Calculated properties

gallium arsenide, Si_Ga–V_Ga center, ground-state structure at each charge state q by hybrid DFT (HSE06) -> formation energy relative to the unstrained crystal at -1.5% hydrostatic volume strain, charge -1, Fermi energy at the valence band edge -132 meV, formation energy relative to the unstrained crystal at +1.5% hydrostatic volume strain, charge -1, Fermi energy at the valence band edge 111 meV, ΔEf at +2% biaxial strain in the (001) plane, lowest-energy defect orientation, q = -1, EF = E_VBM -32 meV, change in defect formation energy at -1% strain under uniaxial stress along [110] for charge state -1, most favorable orientation, Fermi level at the VBM -144 meV, change in defect formation energy at +1% strain under uniaxial stress along [110] for charge state -1, most favorable orientation, Fermi level at the VBM -23 meV
4H-SiC [P63mc], C on Si's site next to Mg on Si's site, in its lowest form at each charge by hybrid DFT (HSE06) (remark: not checked against measurements) -> formation energy relative to the unstrained crystal at -1.5% hydrostatic volume strain, charge -2, Fermi energy at the valence band edge -49 meV, formation energy relative to the unstrained crystal at +1.5% hydrostatic volume strain, charge -2, Fermi energy at the valence band edge 42 meV, change in defect formation energy at -2% biaxial strain in the (001) plane for charge state -2, with the Fermi level at the VBM -254 meV, change in defect formation energy at +2% biaxial strain in the (001) plane for charge state -2, with the Fermi level at the VBM -173 meV, change in defect formation energy at -1% strain under uniaxial stress along [100] for charge state -2, most favorable orientation, Fermi level at the VBM -169 meV, change in defect formation energy at +1% strain under uniaxial stress along [100] for charge state -2, most favorable orientation, Fermi level at the VBM -94 meV
gallium phosphide, Cd_Ga–N_P center, ground-state structure at each charge state q by hybrid DFT (HSE06) (remark: not checked against measurements) -> formation energy relative to the unstrained crystal at -1.5% hydrostatic volume strain, charge -1, Fermi energy at the valence band edge -108 meV, formation energy relative to the unstrained crystal at +1.5% hydrostatic volume strain, charge -1, Fermi energy at the valence band edge 102 meV, ΔEf at -2% biaxial strain in the (001) plane, lowest-energy defect orientation, q = -1, EF = E_VBM -259 meV, ΔEf at +2% biaxial strain in the (001) plane, lowest-energy defect orientation, q = -1, EF = E_VBM 7 meV, change in defect formation energy at -1% strain under uniaxial stress along [110] for charge state -1, most favorable orientation, Fermi level at the VBM -111 meV, change in defect formation energy at +1% strain under uniaxial stress along [110] for charge state -1, most favorable orientation, Fermi level at the VBM -6 meV
monoclinic hafnium oxide [P2₁/c], In_Hf–Mg_Hf center, ground-state structure at each charge state q by hybrid DFT (HSE06) (remark: the pair may not be bound; not checked against measurements) -> formation energy relative to the unstrained crystal at -1.5% hydrostatic volume strain, charge -3, Fermi energy at the valence band edge 144 meV, formation energy relative to the unstrained crystal at +1.5% hydrostatic volume strain, charge -3, Fermi energy at the valence band edge -105 meV, change in defect formation energy at -2% biaxial strain in the (001) plane for charge state -3, with the Fermi level at the VBM 349 meV, change in defect formation energy at +2% biaxial strain in the (001) plane for charge state -3, with the Fermi level at the VBM -288 meV, change in defect formation energy at -1% strain under uniaxial stress along [100], charge state -3, Fermi level at the VBM 149 meV, change in defect formation energy at +1% strain under uniaxial stress along [100], charge state -3, Fermi level at the VBM -148 meV
ordered Hf₀.₅Zr₀.₅O₂ [Pc], Sr_Hf–Ti_Hf center, alloy with ordered site occupancies, energetically preferred defect structure taken separately for each charge by hybrid DFT (HSE06) (remark: the pair may not be bound; the supercell may bias an open shell's anisotropy; not checked against measurements) -> formation energy relative to the unstrained crystal at -1.5% hydrostatic volume strain, charge -3, Fermi energy at the valence band edge 316 meV, formation energy relative to the unstrained crystal at +1.5% hydrostatic volume strain, charge -3, Fermi energy at the valence band edge -307 meV, change in defect formation energy at -2% biaxial strain in the (001) plane for charge state -3, with the Fermi level at the VBM 400 meV, change in defect formation energy at +2% biaxial strain in the (001) plane for charge state -3, with the Fermi level at the VBM -474 meV, change in defect formation energy at -1% strain under uniaxial stress along [100], charge state -3, Fermi level at the VBM 14 meV, change in defect formation energy at +1% strain under uniaxial stress along [100], charge state -3, Fermi level at the VBM -32 meV
calcium fluoride [Fm-3m], La_Ca–Fᵢ center, ground-state structure at each charge state q by hybrid DFT (HSE06) (remark: not checked against measurements) -> change in defect formation energy at -1.5% volumetric strain under hydrostatic deformation, charge state 0 114 meV, change in defect formation energy at +1.5% volumetric strain under hydrostatic deformation, charge state 0 -108 meV, formation energy shift for q = 0 under -2% in-plane biaxial strain on (001), energetically preferred orientation 208 meV, formation energy shift for q = 0 under +2% in-plane biaxial strain on (001), energetically preferred orientation -237 meV, formation energy at -1% strain under [110] uniaxial stress relative to the unstrained crystal, charge state 0, energetically most favourable orientation 29 meV, formation energy at +1% strain under [110] uniaxial stress relative to the unstrained crystal, charge state 0, energetically most favourable orientation -29 meV
zinc oxide, Al_Zn–Cu_Zn center, ground-state structure at each charge state q by hybrid DFT (HSE06) (remark: not checked against measurements) -> formation energy relative to the unstrained crystal at -1.5% hydrostatic volume strain, charge +1, Fermi energy at the valence band edge -35 meV, formation energy relative to the unstrained crystal at +1.5% hydrostatic volume strain, charge +1, Fermi energy at the valence band edge 32 meV, change in defect formation energy at -2% biaxial strain in the (001) plane for charge state +1, with the Fermi level at the VBM 9 meV, change in defect formation energy at +2% biaxial strain in the (001) plane for charge state +1, with the Fermi level at the VBM -18 meV, change in defect formation energy at -1% strain under uniaxial stress along [100] for charge state +1, most favorable orientation, Fermi level at the VBM 12 meV, change in defect formation energy at +1% strain under uniaxial stress along [100] for charge state +1, most favorable orientation, Fermi level at the VBM 0 meV
silicon, In_Si–Zn_Si center, ground-state structure at each charge state q by hybrid DFT (HSE06) -> formation energy relative to the unstrained crystal at -1.5% hydrostatic volume strain, charge -1, Fermi energy at the valence band edge 128 meV, formation energy relative to the unstrained crystal at +1.5% hydrostatic volume strain, charge -1, Fermi energy at the valence band edge -131 meV, ΔEf at -2% biaxial strain in the (001) plane, lowest-energy defect orientation, q = -1, EF = E_VBM 44 meV, ΔEf at +2% biaxial strain in the (001) plane, lowest-energy defect orientation, q = -1, EF = E_VBM -435 meV, change in defect formation energy at -1% strain under uniaxial stress along [110] for charge state -1, most favorable orientation, Fermi level at the VBM -93 meV, change in defect formation energy at +1% strain under uniaxial stress along [110] for charge state -1, most favorable orientation, Fermi level at the VBM -144 meV